{"compound": "diamond cubic Si", "space_group": "Fd-3m", "system": "Sn on Si's site next to interstitial N", "method": "r2SCAN", "pair binding energy ((Sn_Si-Nᵢ)¹⁺ formed from Sn_Si⁰ + Nᵢ¹⁺, positive means attraction) [eV]": 0.53, "pair binding energy ((Sn_Si-Nᵢ)⁰ formed from Sn_Si⁰ + Nᵢ⁰, positive means attraction) [eV]": 0.40, "pair binding energy ((Sn_Si-Nᵢ)¹⁻ formed from Sn_Si⁰ + Nᵢ¹⁻, positive means attraction) [eV]": 0.17}
{"compound": "Ba₂TiS₄", "space_group": "P2₁/m, #11", "system": "Cr atom occupying a Ti lattice site", "method": "r2SCAN+rVV10 with HSE06 band edges", "emission FWHM at 300 K for hole capture in charge state -1 [eV]": 0.43}